LAK ΔSCF on r2SCAN geometries predicts that an O atom (of a hydroxyl; neighbours In at 2.12 Å (which has 6 O), Zn at 2.15 Å (5 O), In at 2.34 Å (6 O); H at 1.005 Å; 1.0 Å from the defect) at interstitial H (charge +1; as a hydroxyl; nearest metals In at 2.5 Å, In at 2.7 Å, In at 2.8 Å, Zn at 2.8 Å and In at 2.9 Å) in amorphous In-Ga-Zn oxide (In:Ga:Zn = 2:1:2) (remark: a learned potential made the glass; includes a lasting rearrangement of the glass; without the cell's charged background, about 0.2 eV higher per unit of positive charge) has a core-level O 1s binding-energy shift (relative to its element's mean in the defect-free film) of 1.08 eV.